At the DFT-LDA level, two α-In<sub>2</sub>Se<sub>3</sub>-type Al<sub>2</sub>Te<sub>3</sub> layers, the upper one fourfold side up and the lower one fourfold side down, sliding from AbBcA BaCcB to AbBcA CbAaC stacking (atomic planes listed from the bottom, A/B/C for anions and a/b/c for cations) (remark: the same calculation in r2SCAN+rVV10 missed its lab check) shows a shear domain wall width (Frenkel-Kontorova model) of 3.74 nm.

At the DFT-LDA level, a parallel bilayer of WSi2N4 sliding from AbBcBbA BcCaCcB to AbBcBbA CaAbAaC stacking (at +2% biaxial strain, sites lettered from the bottom, anions in capitals) (remark: the same calculation in r2SCAN+rVV10 missed its lab check) shows a shear domain wall width (Frenkel-Kontorova model) of 7.19 nm.

At the r2SCAN+rVV10 level, a bilayer of H-MoSTe (S-Mo-Te from the bottom) on H-MoSTe (Te-Mo-S from the bottom) sliding from AbA BcB to AbA CaC stacking (atomic planes listed from the bottom, A/B/C for anions and a/b/c for cations) (remark: this method missed its lab check) shows a shear domain wall width (Frenkel-Kontorova model) of 3.77 nm.

According to r2SCAN+rVV10, a parallel bilayer of GaSe-type AlTe sliding from AbbA BccB to AbbA CaaC stacking (sites lettered from the bottom, anions in capitals) (remark: this method missed its lab check) has a shear domain wall width (Frenkel-Kontorova model) of 4.44 nm.